First-principles data

formula  functional  remark  minimum energy thermochemically required for the reaction at 0 K [eV]
gas-phase ion-pair formation e⁻ + Hf(vinyl)4 → Hf(vinyl)3⁺ + C2H3⁻ + e⁻  PBE0-D3(BJ)//ωB97X-D3(BJ)  not checked against measurements  8.70
the gas-phase dissociative ionization e⁻ + WSCl4 → WCl4 + S⁺ + 2 e⁻  ωB97M-V//ωB97X-D3(BJ)  not checked against measurements  14.10